At the r²SCAN+rVV10 level, the short-circuited Mo(110)/Pca2_1-Hf0.5Zr0.5O2(001)/Mo(110) heterostructure (8 cation planes thick, ordered alloy, bcc Mo strained to fit the film, abrupt single-domain model, polarization counted from cubic fluorite, with 1/2 H added for each outermost cation at its top interface, polarized away from the top interface, at the interface that the polarization points away from) (remark: not checked against measurements) shows a Δz_max of the film's O beyond its outermost cations of 1.50 angstrom.